Within r2SCAN on r2SCAN+rVV10 geometries, a C atom (in C12H15HfO; bonded to H, 2 C and Hf; one of 8 alike) of the adsorbed product of the step O-Hf(MeCp)2(OMe)* + H2O + H2O → O-Hf(MeCp)2(OH)* + MeOH + H2O (earlier: Hf(MeCp)2Me(OMe) binds at O-H and loses Me as CH4) on α-cristobalite SiO2(101) with 4.9 Q³ silanols/nm² (areal coverage of 0.61 per square nanometer) (remark: the product may have lower forms) is found to have a ground-state QTAIM charge of C of -0.21 e, a Bader charge of C with the core hole (hole charge included) of -1.29 e, a change in adsorbate Bader electron population from the ground state to the core-hole state (overestimates electron transfer) of 0.10 and a difference between the highest and lowest initial-state C 1s shifts of like atoms of 0.42 eV.